DFT (r2SCAN) predicts that the (211) surface of Zr4BN (Imma) has a specific surface energy of 2.0 J/m2.
r2SCAN+rVV10 gives the (110) surface plane of Pb9TiO11 (P4) a specific surface energy of 0.7 J/m2.
r2SCANh gives Ca16AuTi15O48 (P-1) (remark: the magnetic order is undecided) a maximum local magnetic moment of 0.38 μ_B and a saturation magnetization of 0.01 T.
r2SCAN+rVV10 predicts that the (001) surface plane of Mg3Si4O10F2 (Cc) has a specific surface energy of 0.1 J/m2.
r2SCAN+rVV10 predicts that CuAl3PN5 (I-42m) has a shear modulus G of 123 GPa and an elastic modulus (E) of 312 GPa.
derived from HSE06, and from the study of doping limits (r2SCAN, against HSE06's band edges) predicts that 24R-carborundum (R3m) has a width of the Fermi-level window between the doping limits of 5.08 eV.
DFT (r2SCAN) predicts that CmN (Fm-3m) has a bulk modulus K of 146 GPa.
DFT (r2SCAN) gives the (111) surface of Bi3Ru3O11 (Pn-3) a work function φ of 5.2 eV.